Computed values

At the vdW-DF-cx level, intermetallic TaIr5 (010) (No. 65) (d_slab = 11.6 Å) shows a calculated energy band gap of 0.00 eV.
According to r2SCAN meta-GGA, intermetallic CoCu6 (0001) (No. 166) (d_slab = 14.4 Å) has a specific surface energy of 1.55 J/m^2.
At the r2SCAN meta-GGA level, the (101) surface plane of lutetium bismuth oxide (Lu2BiO2) (No. 139) (d_slab = 10.9 Å) shows an average nearest-neighbour interatomic distance of 2.351 Å, a geometric slab thickness excluding atomic radii of 9.645 Å and a minimum atomic pair distance r_min of 2.056 Å.
At the HISS level, a Si substitutional on As (SiAs) in a sheet of GeAsSe (substitution level 1/12) (remark: doubtful: the k-mesh, or the interpolation on it, may be too coarse) shows a workfunction of 5.46 eV.
According to GGA-PBEsol, a (100) film of LaCoNiAs2 (about 8 Å thick, with Ce for the outermost La) has a workfunction of 4.19 eV.
According to GGA-PBEsol, intermetallic SrIr4In6 (001) (No. 121) (d_slab = 10.0 Å) has a calculated energy band gap of 0.00 eV.
At the r2SCAN-L level, Pt3Se4Te2 (No. 146) shows an electronic density of states near the Fermi level (within about 0.4 eV) of 0.308 states/eV per atom.
At the DFT-LDA level, intermetallic Y2VIrRh2 (No. 12) (remark: doubtful: it includes the strain energy of another functional's geometry) shows an E_form of -0.74 eV atom⁻¹.
According to HSE06 hybrid DFT, chromium tungsten boride (CrWB8) (No. 47) has an E_form of -0.10 eV atom⁻¹.
According to r2SCAN+SOC, the (010) surface plane of thallium copper titanium telluride (TlCuTiTe3) (No. 11) (d_slab = 3.9 Å) (remark: doubtful: it includes the strain energy of another functional's geometry) has a specific surface energy of 0.20 J/m^2.
According to GGA-PBEsol, intermetallic Sc2MnRh3 (100) (No. 65) (d_slab = 4.4 Å) has a net magnetic moment μ of 0.73 μB/atom.
At the HSE06 hybrid DFT level, a (110) film of intermetallic IrRh4 (~8 Å thick ({210} of the parent cubic lattice), outermost Rh replaced by Cu) shows an electronic density of states near the Fermi level (within about 0.2 eV) of 0.764 states/eV per atom.
At the HSE06 hybrid DFT level, a Ti substitutional on Cr (TiCr) in intermetallic HfWCr4 (No. 216) (substitution level 1/16) shows a substitution energy of -1.15 eV.
According to r2SCAN+D3(BJ)-ATM, a neutral vanadium-on-Ag antisite (site 1 of 2) in intermetallic VPd12Ag3 (No. 123) (32-atom host supercell) has a spin polarisation near the Fermi level of 19.21 % and a maximum site-projected spin moment of 1.863 Bohr magnetons.
At the r2SCAN meta-GGA level, a sheet of hafnium titanium sulfide (Hf2TiS6) shows an E_vac − E_VBM of 6.55 eV.
According to r2SCAN meta-GGA, intermetallic Be6NiZn (11-20) (No. 166) (d_slab = 5.5 Å) has a specific surface energy of 1.78 J/m^2.
According to WC, a neutral Ag vacancy defect (VAg) (site 1 of 2) in magnesium silver manganese oxide (MgAg2MnO4) (No. 10) (32-site supercell, all Δμ = 0 relative to the elemental phases) (remark: doubtful: it includes the strain energy of another functional's geometry) has a formation energy E_f of 1.74 eV.
At the rVV10 level, HfZr4Se10 (C2/m) shows a mean atomic volume of 26.0 Å³ per atom.
At the r2SCAN meta-GGA level, intermetallic Ba2Rh (No. 136) shows a lattice constant a of 7.248 Å, a unit cell dimension c of 4.665 Å, a crystallographic density D_x of 5.116 g/cc, an average nearest-neighbour interatomic distance of 3.081 Å and a minimum atomic pair distance r_min of 3.081 Å.
According to GGA-PBEsol, ordered In0.5Ga0.5As0.25Sb0.75 (11-20) (No. 156) (d_slab = 11.0 Å) has a specific surface energy of 0.33 J/m^2.
At the GGA-PBEsol level, the (101) surface of Sr2Cu6As5 (I4/mmm) (12.4 Å film) (remark: doubtful: the cells may differ in a second way, such as a distortion that only some of them made, so their differences needn't come from the stated change) shows a workfunction of 4.23 eV.
At the GGA-PBEsol level, a Fe substitutional on Mn (Fe_{Mn}) in manganese vanadium oxide (Mn2V3O8) (No. 12) (substitution level 1/4) (remark: doubtful) shows a substitution energy of 0.89 eV.
According to r2SCAN meta-GGA, MgCN2 (110) (No. 122) (d_slab = 15.8 Å) (remark: doubtful: the cells may differ in a second way, such as a distortion that only some of them made, so their differences needn't come from the stated change) has a specific surface energy of 0.35 J/m^2.
At the GGA-PBEsol level, intermetallic CaPtPdIn (110) (No. 216) (d_slab = 4.7 Å) shows a calculated energy band gap of 0.00 eV.
At the DFT-LDA level, a neutral La vacancy in LaMn2Al2C (P4/mmm) (24-atom cell, from the pure elements) (remark: doubtful: it includes the strain energy of another functional's geometry) shows a formation energy E_f of 3.73 eV.
At the HISS level, the (110) surface plane of lanthanum hydride (La2H5) (No. 141) (d_slab = 9.7 Å) shows a calculated energy band gap of 0.00 eV.
According to r2SCAN+rVV10, substitutional Cu (CuRu) in face-centered cubic Ru (substitution level 1/27) has an electronic density of states near the Fermi level (within about 0.4 eV) of 0.965 states/eV per atom.
At the HSEsol level, B1 CaO shows a calculated energy band gap of 5.20 eV. In experiments on it, the band gap is 7.0 eV.
According to GGA-PBEsol, a neutral Au vacancy in Li2AuGe (F-43m) (32-atom cell) has an electronic density of states near the Fermi level (within about 0.4 eV) of 0.272 states/eV per atom.
At the GGA-PBEsol level, intermetallic MoCo3Al2 (110) (No. 123) (d_slab = 9.7 Å) shows a workfunction of 4.77 eV.
At the GGA-PBEsol level, BaSrCaFeO6 (No. 216) shows an electronic density of states near the Fermi level (within about 0.4 eV) of 0.492 states/eV per atom, a spin polarisation near the Fermi level of -41.29 % and a maximum site-projected spin moment of 2.205 Bohr magnetons.
At the GGA-PBEsol level, intermetallic Au3Zn (No. 187) shows a lowest optical phonon frequency at Γ (imaginary shown as negative) of 41.57 cm⁻¹.